Q: What does LC-ωPBE-D3(BJ)/SMD//B3LYP-D4 give for the aqueous cleavage of the Si-N bond of Si(NH2)F2-N(SiH3)2 (a cluster model of silicon nitride) by H3PO4 with H3O⁺ (3 further explicit waters, etchant at 1 mol/L, its parts already together, associative path) (remark: this method missed its lab check)?
A: The free energy of the adduct INT4 relative to the isolated reactants at 25 °C is -64.0 kJ mol⁻¹, the Gibbs free energy at 25 °C of the fifth transition structure (breaking Si–N bond) referenced to the infinitely separated reactants is -24.4 kJ mol⁻¹ and the G(product complex) − G(separated reactants) at 25 °C is -65.2 kJ mol⁻¹.

Q: What does ωB97M-V/C-PCM//B3LYP-D4 give for the aqueous cleavage of the Si-N bond of Si(SiH3)2(NH2)-NHSiH3 (a cluster model of silicon-rich nitride) by water (helped by H3PO4) (with 3 extra explicit water molecules and 1 M etchant, via an associative route) (remark: this method missed its lab check)?
A: The free energy of the adduct INT4 relative to the isolated reactants at 25 °C is -8.2 kJ mol⁻¹, the Gibbs free energy at 25 °C of the fifth transition structure (breaking Si–O bond) referenced to the infinitely separated reactants is 21.9 kJ mol⁻¹, the ΔG of the fifth intermediate (adduct) vs. separated reactants at 25 °C is 1.5 kJ mol⁻¹ and the G(product complex) − G(separated reactants) at 25 °C is -20.4 kJ mol⁻¹.

Q: What does LC-ωPBE-D3(BJ)/SMD//B3LYP-D4 give for the aqueous cleavage of the Si-O bond of Si(OH)3-OAl(OH)3⁻ (a cluster model of a silicate of Al) by HF with H3O⁺ (3 additional explicit water molecules, 1 M preassociated etchant, associative pathway) (remark: this method missed its lab check; includes the metal's uptake of water; the metal may hold too few waters; forms with a further bridge, which can be much lower, were left out)?
A: The free energy of the adduct INT4 relative to the isolated reactants at 25 °C is -18.6 kJ mol⁻¹ and the G(product complex) − G(separated reactants) at 25 °C is -31.0 kJ mol⁻¹.